| crystal | symmetry | system | method | result |
|---|---|---|---|---|
| monoclinic Ge₂WO₅ | P2₁/c | - | a photodiode's simulation (drift-diffusion, with HSE06's gap and AMSET on r2SCAN's bands) | photodiode 3 dB bandwidth 0.13 GHz; bandwidth × quantum efficiency 0.13 GHz; saturation photocurrent density 11.9 A/cm²; photodiode quantum efficiency (QE) at 248 nm 100 % |
| triclinic AgTe₅ | P1̄ | spin-paired calculation | r2SCAN+rVV10 | mean atomic volume 29.6 Å3/atom |
| rhombohedral ordered CaTe₀.₇₅S₀.₂₅ | R3m | - | r2SCAN | ε_elec from r2SCAN 3.90 |
| Fe11O12 | P-1 | - | derived from displacements and Berry phases for the dielectric response (r2SCAN+U) | average frequency of the IR-active modes 259 cm⁻¹ |